Computed values

formula, functional, remark, result
single molybdenum adatom on Ta(110) whose surface layer is a quarter Au, RPBE, not checked against measurements; the added element's arrangement is assumed, lowest hopping diffusion barrier 1.235 eV; activation energy for adatom exchange with a surface atom 0.762 eV
isolated Ru adatom on 1 ML pseudomorphic Ni/Ru(0001), DFT-PBEsol, "not checked against measurements; the adatom is metastable, as it's lower once it enters or rearranges the surface; it may sink or react before it hops; it's partly embedded in the top layer; the added element's arrangement is assumed", lowest hopping diffusion barrier 0.691 eV; activation energy for adatom exchange with a surface atom 0.104 eV
a single Ir adatom on Rh(110), DFT-PBEsol, the same calculation in r2SCAN+rVV10 missed its lab check on barriers; functionals disagree on its spin, lowest hopping diffusion barrier 0.759 eV; hopping diffusion barrier along the second easiest direction 1.941 eV; activation energy for adatom exchange with a surface atom 0.788 eV
single Ru adatom on 1 ML pseudomorphic Pd/Cu(100), RPBE, "not checked against measurements; the adatom is metastable, as it's lower once it enters or rearranges the surface; the adatom is partly embedded, or the surface buckles under it; probably depends on the cell's size; the added element's arrangement is assumed", lowest hopping diffusion barrier 0.645 eV; activation energy for adatom exchange with a surface atom 0.747 eV
a single Ru adatom on W(110) with Au in a quarter of its top layer, RPBE, "not checked against measurements; the adatom is metastable, as it's lower once it enters or rearranges the surface; the added element's arrangement is assumed", lowest hopping diffusion barrier 1.606 eV; activation energy for adatom exchange with a surface atom 0.782 eV
a single Rh adatom on Mo(100), DFT-PBEsol, the same calculation in r2SCAN+rVV10 missed its lab check on barriers; a lower route may have been missed, lowest hopping diffusion barrier 1.074 eV; hopping diffusion barrier along the second easiest direction 1.120 eV
single Ir adatom on fcc Co(111), r2SCAN+rVV10, this method missed its lab check on barriers, lowest hopping diffusion barrier 0.025 eV
a single Cu adatom on two layers of pseudomorphic Cu on Ir(111), r2SCAN+rVV10, not checked against measurements; the added element's arrangement is assumed, lowest hopping diffusion barrier 0.044 eV